First-principles data

PBEsol+DMFT gives CuY₂O₄ in Cmce a largest lasting moment of a d shell in the paramagnet of 0.729 μB and a largest instantaneous moment of a d shell of 0.906 μB.

r²SCAN predicts that the (100) surface of YCo2Ge2 in P4/nmm (4.0 Å film) has a work function of 4.1 eV.

HISS predicts that a neutral Pt interstitial in Pt5S4Se6 in P-3m1 (60-atom cell) has a computed widest gap near the Fermi level of 0.366 eV and a computed gap between filled and empty levels of 0.366 eV.

rMS-RPBEl predicts that the neutral Va_B defect in MgB₂C₂ in Pnnm (60-atom cell) has a computed gap between filled and empty levels of 0.196 eV.

r²SCAN+SOC predicts that the Ru_Ir defect in ZnIrTaMg in F4̄3m (1 in 8) has a substitution energy of 1.0 eV.

r²SCAN gives NiZr₂P₂ (101̄0) in P6₃/mmc (9.7 Å film) a mean distance to the nearest neighbour of 2.404 Å, a distance between the film's outermost nuclei of 8.387 Å and a shortest distance between two atoms of 2.084 Å.

r²SCAN gives Fe₂WV (110) in P4/mmm (3.9 Å film) (remark: doubtful: it includes the strain energy of another functional's geometry) a surface energy of 2.7 J/m2.

PBEsol+SOC predicts that Pd₂PuSi₂ (100) in I4/mmm (8.1 Å film) (remark: not the ground state) has a work function of 4.1 eV.

r²SCAN predicts that La2MnNiO6 in P21/c has a largest spin moment on one atom of 2.768 μB. When La2MnNiO6 (double perovskite) is measured, the ordered moment is 3 μB (ceramic, for Mn, neutron diffraction).

PBEsol+DMFT gives Co₂Zr₃Mg (101) in P4/mmm (8.8 Å film) a largest lasting moment of a d shell in the paramagnet of 0.492 μB, a largest instantaneous moment of a d shell of 1.494 μB and a mass enhancement of the quasiparticles of 1.442.

r²SCAN+rVV10 gives the neutral Auᵢ defect in Sn₂Ni₃Au₂ in R3̄m (28-atom cell, from the pure elements) a defect formation energy of 1.2 eV.

r²SCAN predicts that InPt₂Ba (112̄0) in R3̄m (6.9 Å film) (remark: doubtful) has a work function of 3.6 eV.

OFR2 predicts that the neutral Va_Zr defect (site 4 of 4) in Zr₇C₂N₅ in C2/m (42-atom cell, from the pure elements) (remark: doubtful: it includes the strain energy of another functional's geometry) has a defect formation energy of 7.7 eV.

HSE06 predicts that the Ge_Al defect in cubic Laves phase lanthanum dialuminide (1 in 16) has a density of states within about 0.4 eV of the Fermi level of 0.435 states/eV per atom.

HSE12s predicts that the neutral Va_Ag defect in IrAg₂CaF₈ in P2/m (36-atom cell) has a net spin moment of the cell of 4 μB and a largest spin moment on one atom of 0.659 μB.

r²SCAN+D3(BJ) gives the Cl_Se defect (site 1 of 4) in tantalum diselenide (TaSe₂) in P6̄m2 (1 in 24) a substitution energy of -0.9 eV.

SCAN+rVV10 gives the Re_Mg defect in chalcopyrite magnesium silicon arsenide (1 in 16) (remark: doubtful: it includes the strain energy of another functional's geometry) a substitution energy of 4.5 eV.

r²SCAN predicts that the S_Te defect in ZnBe₃Te₄ in P4̄3m (1 in 32) has a computed widest gap near the Fermi level of 2.258 eV and a computed gap between filled and empty levels of 2.258 eV.

r²SCAN+D3(BJ) predicts that the Lu_Zr defect (site 3 of 3) in Zr₃HfS₆Se₂ in P2/m (1 in 6) has a substitution energy of 0.3 eV.

MACE-MPA-0+D3(BJ) (machine-learned potential) gives Sc₈Se₆Te₅S in Pm an energy of formation of -1.5 eV/atom.

r²SCAN+rVV10 predicts that Al₂CuNi₂ in R3m has a density of states within about 0.4 eV of the Fermi level of 0.528 states/eV per atom.

HSE06 gives pyrochlore calcium pyroniobate a computed widest gap near the Fermi level of 3.045 eV and a computed gap between filled and empty levels of 3.045 eV. When Ca2Nb2O7 (phase not stated) is measured, the band gap is 4.3 eV (powder).

optB88-vdW gives a film with its surfaces parallel to the (101̄0) planes of Sn₃Ni₂RhSc₃ (about 13 Å thick (on the ordered crystal's own axes), with Hf for the outermost Sc) a work function of 4.4 eV.

GGA-PBEsol predicts that ordered In₀.₆Ga₀.₄As (100) in C2 (14.0 Å film) has an electron affinity of 3.7 eV.